Simulation summary

| crystal | symmetry | system | functional | depth of the N K edge's first peak under the conduction band by the Bethe-Salpeter equation [eV] | linear dichroism of the N K edge [Mb] |
|---|---|---|---|---|---|
| nitrosonium tetrafluoroborate | P212121, orthorhombic | element: N | BSE on r2SCAN | 8.4 | 17.54 |